bare W(110), reaction [C5H4N]* + Mo(NtBu)2(NMe2)2 → NMe2* + [C5H4N]Mo(NtBu)2(NMe2)* (Mo(NtBu)2(NMe2)2 = bis(tert-butylimido)bis(dimethylamido)molybdenum) at a full inhibitor layer of pyridine (bound by pyridine → C5H4N* + ½ H2; 4.7 per nm²), 1.48 nm² cell by optB88-vdW//r²SCAN+rVV10 (remark: not checked against measurements; from a constrained structure, not a true saddle) => transition-state level, with the zero of energy at the separated reactants 5.06 eV, reaction barrier from the adsorbed state 6.03 eV
amorphous In-Ga mixed oxide with a molar In-to-Ga ratio of 1:1, In atom (bonded to 6 O; 2.61 Å from the defect) at interstitial H (charge +1; as a hydroxyl; nearest metals In at 2.6 Å, In at 2.7 Å, In at 2.7 Å, In at 3.0 Å and Ga at 3.0 Å) by LAK on r²SCAN geometries (remark: such values missed their lab check, which had only other elements; a learned potential made the glass; includes a lasting rearrangement of the glass) => ¹¹⁵In C_Q -96 MHz
SiH₃SiHSiH₃ on Si-terminated tetragonal WSi₂(112) by optB88-vdW//rev-vdW-DF2 (remark: the same calculation in rev-vdW-DF2 missed its lab check) => formation energy w.r.t. SiH₄(g) + H₂(g) -1.16 eV
Mo_Ni in NiSi(010) (Ni/Si-terminated, site depth 1.6 Å), axes b < a < c by BEEF-vdW on rescaled rev-vdW-DF2 geometries (remark: the same calculation in rev-vdW-DF2 missed its lab check on pure metals) => substitution energy of Mo for Ni relative to solid Mo and ferromagnetic bulk Ni 1.00 eV, E_seg (vs. equivalent site 5.0 Å deep, negative when this site is preferred) -0.56 eV
the reaction Mo(CO)(NO)* → Mo(CO)* + NO* on Mo(110) by rev-vdW-DF2 (remark: the saddle has no imaginary mode on a rigid slab; an earlier saddle may be higher) => Mo–O distance in the transition state, breaking bond 3.45 angstrom, net adsorbate charge at the transition state from Bader analysis -2.25 e, ΔZPE‡ (forward) -0.01 eV
shorted metal-ferroelectric-metal structure of Pca2_1 Hf₀.₅Zr₀.₅O₂(001) with W(110) as top and bottom electrodes, 8 cation planes thick, ordered alloy, bcc W strained to fit the film, abrupt single-domain model, polarization counted from cubic fluorite, with La in place of all the outermost cations and 1/2 O removed for each outermost cation at its top interface, polarized toward the top interface by r²SCAN+rVV10 (remark: not checked against measurements) => P_z(film center)/P_z(bulk) 99 %
gas-phase reaction NiF2 → NiF + F by r²SCAN-D4//PBE0-D3(BJ) (remark: the program warned about an electronic state) => Δ_rH(298 K) 515.5 kJ/mol
otherwise H-covered Si(001) with a (2×1) reconstruction, reaction C2H2(g) → C2H2* (addition to dangling bonds; one C atom bonds to each site) at the two atoms of one dimer (bare Ge and bare Ge), 2.36 nm² cell by transition-state theory on rev-vdW-DF2//r²SCAN+rVV10 (remark: r2SCAN+rVV10 missed its lab check on barriers) => log10 of the rate constant in s⁻¹ from the adsorbed state at 800 °C 10.9, log10 of the rate constant in s⁻¹ from the adsorbed state at 1000 °C 11.1
gas-phase negative-ion formation process MoS + e⁻ → S⁻ + Mo by ωB97M-V//ωB97X-D3(BJ) (remark: not checked against measurements) => thermodynamic threshold (T = 0 K) 1.52 eV
gas-phase reaction Mg(OEt)2 + NH3 → Mg(NH2)(OEt) + EtOH by PBE0-D3(BJ) (remark: not checked against measurements; the saddle lies below the separated products; the reactants first form a complex; the barrier from the reactants' complex may be much higher) => Δ‡H (one step, 298 K, from separated reactants) -44.4 kJ/mol, ΔS_act at 298 K, 1 bar (one step, reactants at infinite separation) -149 J/(mol K)
gas-phase ion-pair formation e⁻ + SnCl(NMe2) → Sn(NMe2)⁺ + Cl⁻ + e⁻ by B2GP-PLYP-D3(BJ)//ωB97X-D3(BJ) (remark: not checked against measurements) => thermodynamic threshold (T = 0 K) 6.85 eV
gas-phase ion-pair formation e⁻ + RuCp(SiH3)(CO)2 → RuCp(SiH3)(CO)⁻ (rearranged) + CO⁺ + e⁻ by ωB97M-V//ωB97X-D3(BJ) (remark: not checked against measurements) => thermodynamic threshold (T = 0 K) 14.72 eV
V_O defect in amorphous In-Ga-Zn oxide, In/Ga/Zn = 1/4/1, 174-atom sample no. 2 by DD-PBE0 + transition-state theory with r²SCAN prefactors (remark: a learned potential made the glass; not checked against measurements) => log₁₀(D / cm² s⁻¹) in charge state +2 at 100 °C -18.4, log₁₀(D / cm² s⁻¹) in charge state +2 at 200 °C -14.9, log₁₀(D / cm² s⁻¹) in charge state +2 at 300 °C -12.7, log₁₀(D / cm² s⁻¹) in charge state +2 at 400 °C -11.2
amorphous HfO2 with 6.7 OH per nm², reaction [C4H9O3P]H* + MoO2Cl2 → [C4H9O3P]MoO2Cl* + HCl at a full inhibitor layer of butylphosphonic acid (bound by BuPO3H2 + OH* → PC4H10O3* + H2O; 3.3 per nm²), 1.19 nm² cell, gas at 10 Pa by transition-state theory on ωB97M-V//r²SCAN+rVV10 (remark: not checked against measurements; an unconfirmed saddle; one patch of a glass that a learned potential made; the separated products may be too high; with estimated vibrations) => log10 of the net rate per site in s⁻¹ at 250 °C, ignoring competing reactions -0.1, log10 of the net rate per site in s⁻¹ at 400 °C, ignoring competing reactions -0.2, log10 of the net rate per site in s⁻¹ at 550 °C, ignoring competing reactions -0.3
RhF on Al/Rh-terminated RhAl(110) by r²SCAN+rVV10//rev-vdW-DF2 (remark: the same calculation in rev-vdW-DF2 missed its lab check) => formation energy, ΔE_form, using solid Rh, HF gas and H₂ gas as references 0.75 eV
gaseous ZrHCl⁻, doublet, anion of: chlorohydridozirconium by ωB97X-D3(BJ) => R_Zr–H 1.943 angstrom, R_Zr–Cl 2.432 angstrom, ∠Cl–Zr–H 153 deg